First-principles data

As measured, Ta (Im-3m) has a bulk modulus of 200 GPa (bcc). Calculations on alpha-Ta with PBE yield a bulk modulus B of 196 GPa.

In the lab, InN (P63mc) shows a bulk modulus of 139 GPa (wurtzite, X-ray). Calculations on wurtzite InN (P63mc) with optB88-vdW yield a bulk modulus B of 124 GPa.

Calculations on PbSiGe2 (P2) with PET-OMat-S (machine-learned potential) yield a bulk modulus B of 52 GPa.

Calculations on SrGe2Si2 (P-3m1) with MACE-MPA-0 (machine-learned potential) yield a bulk modulus B of 46 GPa.